First-principles data

- Mo2IrCo [P4/mmm]: DFT-PBEsol (remark: without LO-TO splitting) highest zone-center phonon 247 cm⁻¹
- La<sub>3</sub>AuS<sub>6</sub> [P-1, triclinic]: DFT-PBEsol (remark: without LO-TO splitting) highest zone-center phonon 342 cm⁻¹
- BaTiNiAs<sub>2</sub> [I-4m2, tetragonal]: PET-OMat-S (machine-learned potential) (remark: without LO-TO splitting) highest zone-center phonon 296 cm⁻¹
- Y<sub>2</sub>CuSe [Cmcm, orthorhombic]: DFT-PBEsol (remark: without LO-TO splitting) highest zone-center phonon 227 cm⁻¹
- MgAu<sub>8</sub>Al<sub>2</sub> [C2/m, monoclinic]: EAM (force field) (remark: without LO-TO splitting) highest zone-center phonon 298 cm⁻¹
- Ti2Ni2Al [P4/mbm]: EAM (force field) (remark: without LO-TO splitting) highest zone-center phonon 320 cm⁻¹
- BaMo<sub>3</sub>Te<sub>3</sub> [P6<sub>3</sub>/m, hexagonal]: DFT-PBEsol (remark: without LO-TO splitting) highest zone-center phonon 259 cm⁻¹
- Co<sub>2</sub>Pt<sub>4</sub>Ni<sub>3</sub> [C2/m, monoclinic]: MACE-MPA-0 (machine-learned potential) (remark: without LO-TO splitting) highest zone-center phonon 244 cm⁻¹
- RbTiSe2 [C2/c]: DFT-PBEsol (remark: without LO-TO splitting) highest zone-center phonon 366 cm⁻¹
- Cr<sub>8</sub>Ru [I4/mmm, tetragonal]: DFT-PBEsol (remark: without LO-TO splitting) highest zone-center phonon 356 cm⁻¹
- TiIrCoGe [I-4m2]: DFT-PBEsol (remark: without LO-TO splitting) highest zone-center phonon 294 cm⁻¹
- CaHgO<sub>2</sub> [P6<sub>3</sub>/mmc, hexagonal]: MACE-MPA-0 (machine-learned potential) (remark: without LO-TO splitting) highest zone-center phonon 741 cm⁻¹
- RuNi<sub>2</sub>Cu [P4/mmm, tetragonal]: MACE-MPA-0 (machine-learned potential) (remark: without LO-TO splitting) highest zone-center phonon 213 cm⁻¹
- MoPd<sub>8</sub> [I4/mmm, tetragonal]: PET-OMAD-S (machine-learned potential) (remark: without LO-TO splitting) highest zone-center phonon 217 cm⁻¹
- FeCo2Pt [P4mm]: DFT-PBEsol (remark: without LO-TO splitting) highest zone-center phonon 279 cm⁻¹
- Ni<sub>6</sub>AuZn<sub>5</sub> [P2/m, monoclinic]: MACE-MPA-0 (machine-learned potential) (remark: without LO-TO splitting) highest zone-center phonon 236 cm⁻¹
- Al2Ge2O7 [P21/c]: MACE-MPA-0 (machine-learned potential) (remark: without LO-TO splitting) highest zone-center phonon 1001 cm⁻¹
- In4SnTe5 [I4/mmm]: DFT-PBEsol (remark: without LO-TO splitting) highest zone-center phonon 118 cm⁻¹
- YRuSb2 [P4/nmm]: PET-MAD-S 1.6 (machine-learned potential) (remark: without LO-TO splitting) highest zone-center phonon 240 cm⁻¹
- Fe<sub>7</sub>Co<sub>2</sub> [P-3m1, trigonal]: MEAM (force field) (remark: without LO-TO splitting) highest zone-center phonon 292 cm⁻¹
- CaYPt4Sn2 [P-6m2]: DFT-PBEsol (remark: without LO-TO splitting) highest zone-center phonon 227 cm⁻¹
- MgCuInTe3 [Cm]: PET-OMat-S (machine-learned potential) (remark: without LO-TO splitting) highest zone-center phonon 248 cm⁻¹
- Fe<sub>2</sub>Pt<sub>2</sub>PdNi [Cm, monoclinic]: EAM (force field) (remark: without LO-TO splitting) highest zone-center phonon 251 cm⁻¹
- ordered In<sub>0.6</sub>Ga<sub>0.4</sub>P<sub>0.2</sub>Sb<sub>0.8</sub> [Imm2, orthorhombic]: DFT-PBEsol (remark: without LO-TO splitting) highest zone-center phonon 284 cm⁻¹